{"formula": "clean (100) surface of TiN", "case": "reaction Ru(tmm)(CO)3 → Ru(tmm)(CO)2* + CO* (Ru(tmm)(CO)3 = tricarbonyl(trimethylenemethane)ruthenium) at a full inhibitor layer of octylphosphonic acid (bound by OctPO3H2 → PC8H18O3* + ½ H2; 5.0 per nm²), 1.78 nm² supercell, gas pressure 10 Pa", "xc": "transition-state theory on r2SCAN+rVV10", "remark": "not checked against measurements; from a constrained structure, not a true saddle; the final products' energy is unknown; with estimated vibrations", "log10 of the net rate per site in s⁻¹, ignoring competing reactions (150 °C)": -57.6, "log10 of the net rate per site in s⁻¹, ignoring competing reactions (250 °C)": -47.1, "log10 of the net rate per site in s⁻¹, ignoring competing reactions (350 °C)": -39.9}
{"formula": "pristine Cu(111)", "case": "reaction [C2H3O2]* + CoCp(CO)2 → [C2H3O2]Co(C5H5)(CO)* + CO (CoCp(CO)2 = dicarbonyl(cyclopentadienyl)cobalt) at a full inhibitor layer of acetic acid (bound by AcOH → C2H3O2* + ½ H2; 6.7 per nm²), less one molecule per cell,, 1.48 nm² supercell, gas pressure 10 Pa", "xc": "transition-state theory on optB88-vdW//r2SCAN+rVV10", "remark": "not checked against measurements; its electronic state is in doubt; with estimated vibrations", "log10 of the net rate per site in s⁻¹, ignoring competing reactions (150 °C)": -13.1, "log10 of the net rate per site in s⁻¹, ignoring competing reactions (250 °C)": -10.8, "log10 of the net rate per site in s⁻¹, ignoring competing reactions (350 °C)": -9.1}
{"formula": "amorphous SiO2 with 4.1 OH per nm²", "case": "reaction O-[C3H9Si]* + TiBr4 → O-TiBr3* + [C3H9Si]Br at a full inhibitor layer of (dimethylamino)trimethylsilane (bound by SiMe3(NMe2) + H* → SiC3H9* + C2H7N; 2.8 per nm²), 1.45 nm² cell, gas at 10 Pa", "xc": "transition-state theory on r2SCAN+rVV10", "remark": "not checked against measurements; one patch of a glass that a learned potential made; the slab has a lower form; with estimated vibrations", "log10 of the net rate per site in s⁻¹, ignoring competing reactions (250 °C)": -16.1, "log10 of the net rate per site in s⁻¹, ignoring competing reactions (400 °C)": -12.7, "log10 of the net rate per site in s⁻¹, ignoring competing reactions (550 °C)": -10.5}
{"formula": "a-HfO2 with an OH site density of 6.7 sites/nm²", "case": "reaction HfCl4 → HfCl3* + Cl* at a full inhibitor layer of butyltrihydroxysilane (bound by Si(nBu)(OH)3 + OH* → SiC4H11O3* + H2O; 4.2 per nm²), 1.19 nm² supercell, gas pressure 10 Pa", "xc": "transition-state theory on ωB97M-V//r2SCAN+rVV10", "remark": "not checked against measurements; a lower path may exist; from a constrained structure, not a true saddle; one patch of a glass that a learned potential made; the product can fall back, so it assumes a further step that takes 1 s; the reference layer relaxed to a lower form; the top is only an upper limit; the top may be a constrained point on the way into the layer; with estimated vibrations", "log10 of the net rate per site in s⁻¹, ignoring competing reactions (150 °C)": -9.6, "log10 of the net rate per site in s⁻¹, ignoring competing reactions (250 °C)": -10.4, "log10 of the net rate per site in s⁻¹, ignoring competing reactions (350 °C)": -10.8}
{"formula": "pristine W(110)", "case": "reaction Hf(NEtMe)4 → C12H31HfN4* + H* (by C-H scission; Hf(NEtMe)4 = tetrakis(ethylmethylamido)hafnium) at a full inhibitor layer of aniline (bound by aniline → C6H6N* + ½ H2; 2.7 per nm²), less one molecule per cell,, 1.48 nm² supercell, gas pressure 10 Pa", "xc": "transition-state theory on r2SCAN+rVV10", "remark": "not checked against measurements; an unconfirmed saddle; assumes that the H is carried off; with estimated vibrations", "log10 of the net rate per site in s⁻¹, ignoring competing reactions (150 °C)": 2.7, "log10 of the net rate per site in s⁻¹, ignoring competing reactions (250 °C)": 0.8, "log10 of the net rate per site in s⁻¹, ignoring competing reactions (350 °C)": -0.5}
{"formula": "(0001) facet of hexagonal La2O3 bearing 10.0 hydroxyl (OH) groups per square nanometer", "case": "reaction O-H* + MoCl5 → O-MoCl4* + HCl at a full inhibitor layer of butanethiol (bound by BuSH + OH* → C4H9S* + H2O; 5.8 per nm²), 1.20 nm² supercell, gas pressure 10 Pa", "xc": "transition-state theory on HSE06-D3(BJ)//r2SCAN+rVV10", "remark": "not checked against measurements; from a constrained structure, not a true saddle; its electronic state is in doubt; the final products' energy is unknown; the slab has a lower form; the surface has many forms, and lower ones may exist; with estimated vibrations", "log10 of the net rate per site in s⁻¹, ignoring competing reactions (250 °C)": -37.6, "log10 of the net rate per site in s⁻¹, ignoring competing reactions (400 °C)": -29.6, "log10 of the net rate per site in s⁻¹, ignoring competing reactions (550 °C)": -24.4}
{"formula": "bare Ru(0001)", "case": "reaction TaCl5 → TaCl4* + Cl* at a full inhibitor layer of butanethiol (bound by BuSH → C4H9S* + ½ H2; 5.7 per nm²), 1.57 nm² cell, gas at 10 Pa", "xc": "transition-state theory on r2SCAN+rVV10", "remark": "not checked against measurements; an unconfirmed saddle; the inhibitors move aside, over an unknown barrier; the product can fall back, so it assumes a further step that takes 1 s; with estimated vibrations", "log10 of the net rate per site in s⁻¹, ignoring competing reactions (250 °C)": -22.8, "log10 of the net rate per site in s⁻¹, ignoring competing reactions (400 °C)": -20.8, "log10 of the net rate per site in s⁻¹, ignoring competing reactions (550 °C)": -19.5}
{"formula": "OH-terminated wz-CoO(0001), 5.7 bridge-bonded OH per nm², a model for cobalt's native oxide", "case": "reaction O-H* + Ru(EtCp)2 → O-Ru(EtCp)* + EtCpH (Ru(EtCp)2 = bis(ethylcyclopentadienyl)ruthenium) at a full inhibitor layer of butylphosphonic acid (bound by BuPO3H2 → PC4H10O3* + H*; 2.8 per nm²), 1.40 nm² supercell, gas pressure 10 Pa", "xc": "transition-state theory on HSE06-D3(BJ)//r2SCAN+rVV10", "remark": "not checked against measurements; an unconfirmed saddle; other bonds change too; the separated products may be too high; with estimated vibrations", "log10 of the net rate per site in s⁻¹, ignoring competing reactions (150 °C)": -43.2, "log10 of the net rate per site in s⁻¹, ignoring competing reactions (250 °C)": -35.1, "log10 of the net rate per site in s⁻¹, ignoring competing reactions (350 °C)": -29.7}
{"formula": "β-Si3N4(0001) with 6.0 OH and 6.0 NH per nm², carrying the product of O-H* + RuCpEt(CO)2 → O-Ru(C5H5)(CO)2* + C2H6", "case": "reaction Ru(C5H5)(CO)2* + H2 → RuH(C5H5)(CO)2* + H* (with that H on an atom that held the fragment), 1.50 nm² supercell, gas pressure 10 Pa", "xc": "transition-state theory on rev-vdW-DF2//r2SCAN+rVV10", "remark": "not checked against measurements; a by-product's leaving isn't counted; a product has no bond to the surface, and might desorb; other bonds change too; the slab has a lower form", "log10 of the net rate per site in s⁻¹, ignoring competing reactions (150 °C)": -13.2, "log10 of the net rate per site in s⁻¹, ignoring competing reactions (250 °C)": -10.0, "log10 of the net rate per site in s⁻¹, ignoring competing reactions (350 °C)": -7.9, "log10 of the net rate per site in s⁻¹, ignoring competing reactions (450 °C)": -7.4}
{"formula": "pristine Mo(110)", "case": "reaction C4H7O* → C3H7* + CO* at a full inhibitor layer of butanoic acid (bound by nPrCOOH → C4H7O* + O* + ½ H2; 3.9 per nm²), cell footprint 1.54 nm²", "xc": "transition-state theory on optB88-vdW//r2SCAN+rVV10", "remark": "r2SCAN+rVV10 missed its lab check on layers' densities and losses; faster ways of decomposing weren't searched; the product can fall back, so it assumes a further step that takes 1 s; the products may lie far above their lowest places; with estimated vibrations", "log10 of the net rate per site in s⁻¹, ignoring competing reactions (150 °C)": -15.2, "log10 of the net rate per site in s⁻¹, ignoring competing reactions (250 °C)": -12.4, "log10 of the net rate per site in s⁻¹, ignoring competing reactions (350 °C)": -10.4, "log10 of the net rate per site in s⁻¹, ignoring competing reactions (450 °C)": -9.0}
{"formula": "amorphous Al2O3 (7.2 OH/nm²) after O-H* + RuCp2 → O-Ru(C5H5)* + CpH", "case": "reaction Ru(C5H5)* + H2 → RuH(C5H5)* + H* (with that H on an atom that held the fragment), 1.11 nm² supercell, gas pressure 10 Pa", "xc": "transition-state theory on ωB97M-V//r2SCAN+rVV10", "remark": "not checked against measurements; a bond of the adsorbed molecule is much longer than in the gas; one patch of a glass that a learned potential made; the product can fall back, so it assumes a further step that takes 1 s; the slab has a lower form", "log10 of the net rate per site in s⁻¹, ignoring competing reactions (150 °C)": -13.8, "log10 of the net rate per site in s⁻¹, ignoring competing reactions (250 °C)": -13.2, "log10 of the net rate per site in s⁻¹, ignoring competing reactions (350 °C)": -12.8, "log10 of the net rate per site in s⁻¹, ignoring competing reactions (450 °C)": -12.5}
{"formula": "clean (110) surface of NiAl", "case": "reaction Hf(NEtMe)4 → C12H31HfN4* + H* (by C-H scission; Hf(NEtMe)4 = tetrakis(ethylmethylamido)hafnium), 0.92 nm² supercell, gas pressure 10 Pa", "xc": "transition-state theory on r2SCAN+rVV10", "remark": "this method missed its lab check on sticking probabilities; assumes that the H is carried off; crowded by its periodic images; with estimated vibrations", "log10 of the net rate per site in s⁻¹, ignoring competing reactions (150 °C)": 4.1, "log10 of the net rate per site in s⁻¹, ignoring competing reactions (250 °C)": 4.1, "log10 of the net rate per site in s⁻¹, ignoring competing reactions (350 °C)": 4.0, "log10 of the net rate per site in s⁻¹, ignoring competing reactions (450 °C)": 3.7}
{"formula": "amorphous Ta2O5 surface with 4.7 OH per nm², after dissociative adsorption Mo(cht)(CO)3 → Mo(cht)(CO)2* + CO", "case": "reaction Mo(cht)(CO)2* + H2 → MoH(CO)2(cht·H)* (with further changes of bonds), 1.27 nm² supercell, gas pressure 10 Pa", "xc": "transition-state theory on HSE06-D3(BJ)//r2SCAN+rVV10", "remark": "not checked against measurements; a higher saddle may lie on the way; one patch of a glass that a learned potential made; other bonds change too; the product can fall back, so it assumes a further step that takes 1 s; the slab has a lower form", "log10 of the net rate per site in s⁻¹, ignoring competing reactions (150 °C)": -15.4, "log10 of the net rate per site in s⁻¹, ignoring competing reactions (250 °C)": -14.6, "log10 of the net rate per site in s⁻¹, ignoring competing reactions (350 °C)": -14.0, "log10 of the net rate per site in s⁻¹, ignoring competing reactions (450 °C)": -13.6}
{"formula": "amorphous WO3 with 4.1 OH/nm² (model of the native oxide on W)", "case": "reaction O-H* + HfCl4 → O-HfCl3* + HCl at a full inhibitor layer of trimethoxy(propyl)silane (bound by Si(nPr)(OMe)3 + H* → SiC5H13O2* + CH4O; 2.0 per nm²), 1.46 nm² supercell, gas pressure 10 Pa", "xc": "transition-state theory on r2SCAN+rVV10", "remark": "not checked against measurements; a higher saddle may lie on the way; an unconfirmed saddle; one patch of a glass that a learned potential made; with estimated vibrations", "log10 of the net rate per site in s⁻¹, ignoring competing reactions (150 °C)": -4.2, "log10 of the net rate per site in s⁻¹, ignoring competing reactions (250 °C)": -3.5, "log10 of the net rate per site in s⁻¹, ignoring competing reactions (350 °C)": -3.1}
{"formula": "amorphous MoO3 with 4.1 OH per nm² (a model of molybdenum's native oxide), carrying the product of Ru(cymene)(chd) → Ru(cymene)* + chd", "case": "reaction Ru(cymene)* + H2 → RuH(cymene)* + H* (with that H on an atom that held the fragment), 1.46 nm² supercell, gas pressure 10 Pa", "xc": "transition-state theory on rev-vdW-DF2//r2SCAN+rVV10", "remark": "not checked against measurements; a lower path may exist; from a constrained structure, not a true saddle; includes a rearrangement of the surface; one patch of a glass that a learned potential made; the precursor's own reaction is doubtful; the product can fall back, so it assumes a further step that takes 1 s; with estimated vibrations", "log10 of the net rate per site in s⁻¹, ignoring competing reactions (150 °C)": -10.2, "log10 of the net rate per site in s⁻¹, ignoring competing reactions (250 °C)": -10.2, "log10 of the net rate per site in s⁻¹, ignoring competing reactions (350 °C)": -10.2, "log10 of the net rate per site in s⁻¹, ignoring competing reactions (450 °C)": -10.2}
{"formula": "(2×1)-reconstructed Si(100) with each dimer capped by one NH2 and one H (NH2 groups all on the same side of the row)", "case": "reaction N-H* + HfCl4 → N-HfCl3* + HCl, 1.18 nm² supercell, gas pressure 10 Pa", "xc": "transition-state theory on rev-vdW-DF2//r2SCAN+rVV10", "remark": "this method missed its lab check on sticking probabilities; the adsorbed by-product has given its proton to another atom; with estimated vibrations", "log10 of the net rate per site in s⁻¹, ignoring competing reactions (150 °C)": -6.3, "log10 of the net rate per site in s⁻¹, ignoring competing reactions (250 °C)": -2.4, "log10 of the net rate per site in s⁻¹, ignoring competing reactions (350 °C)": -1.6, "log10 of the net rate per site in s⁻¹, ignoring competing reactions (450 °C)": -1.1}
{"formula": "hydroxylated monoclinic ZrO2(-111), with 4.5 bridging OH per nm²", "case": "reaction Zr(NMe2)4 → Zr(NMe2)4* (between the inhibitors; Zr(NMe2)4 = tetrakis(dimethylamido)zirconium) at a full inhibitor layer of butanethiol (bound by BuSH + OH* → C4H9S* + H2O; 3.0 per nm²), less one molecule per cell,, 1.33 nm² cell, gas at 10 Pa", "xc": "transition-state theory on ωB97M-V//r2SCAN+rVV10", "remark": "not checked against measurements; a lower path may exist; from a constrained structure, not a true saddle; the product can fall back, so it assumes a further step that takes 1 s; the top may be a constrained point on the way into the layer; with estimated vibrations", "log10 of the net rate per site in s⁻¹, ignoring competing reactions (150 °C)": 2.8, "log10 of the net rate per site in s⁻¹, ignoring competing reactions (250 °C)": 0.2, "log10 of the net rate per site in s⁻¹, ignoring competing reactions (350 °C)": -3.2}